Mo15Sr (space group Cmmm), intermediate pair by PET-OMat-S (machine-learned potential) → pair interaction energy E_int (negative values indicate attraction) -0.179 eV
Nb3W2Mo (space group P4mm), (110) surface, 9.0 Å film by BEEF-vdW → workfunction 4.65 eV
AgBaF5 (space group P-1), neutral fluorine vacancy (site 2 of 5), 28-site supercell by HSEsol → calculated largest spacing between adjacent energy levels near the Fermi level 3.638 eV, calculated E_LUMO − E_HOMO 2.299 eV, net μ_spin per cell 1 μB, maximum site-projected spin moment 0.567 μB
RbHg2InTe4 (space group I222), (010) surface, 13.2 Å film by DFT (LDA) (remark: doubtful: it includes the strain energy of another functional's geometry) → surface energy per unit area 0.17 J/m^2